According to PBE+D3(BJ), SnHgSe₃ (space group P3m1) has a lattice parameter a of 3.984 Å, a c-axis length of 9.166 Å, a volumetric mass density of 7.331 g/cc, a mean nearest-neighbour distance of 2.731 Å, a shortest center-to-vertex distance in the Sn coordination polyhedron of 2.755 Å and a longest Sn–X distance (X = first-shell neighbor) of 2.848 Å. According to DFT-PBE, Al₂InSb₃ (space group P1) (remark: doubtful: it relaxed to a cell whose proportions differ from the given one's by over 8%) has a V/N of 32.1 Å³ per atom. According to DFT-PBE, Ti₂WNbO₈ (space group Imm2) (-1% axial strain in the [010] direction) has a mean density of states in a window of roughly ±0.4 eV centred on EF of 0.607 states/eV per atom, a strain-induced change in total energy of 1.396 meV per atom and a uniaxial stress (tension positive) of -3.731 GPa. At the DFT-PBEsol level, Na3BaLuSe4 (space group P-43m) (+0.5% uniaxial strain along [001]) shows a V/N of 32.6 Å³ per atom. According to r2SCAN+D3(BJ), Mo₄S₄SeTe₃ (space group Pm) has a shortest center-to-vertex distance in the Se coordination polyhedron of 2.539 Å and a longest Se–X distance (X = first-shell neighbor) of 2.545 Å. According to DFT-PBEsol, Ag₆AuPd (space group P4/mmm) (-2% axial strain in the [001] direction) has a mean density of states in a window of roughly ±0.2 eV centred on EF of 0.236 states/eV per atom, a strain-induced change in total energy of 1.176 meV per atom and a uniaxial stress (tension positive) of -1.126 GPa. According to DFT-PBEsol, yttrium orthoniobate (YNbO₄) (space group P2₁) has a computed minimum direct band gap of 2.874 eV. In experiments on YNbO4 (C2/c), the optical gap is 4.3 eV (luminescence excitation spectrum). At the RPBE level, Heusler AlRu₂Ti (space group Fm-3m) shows a V/N of 14.4 Å³ per atom.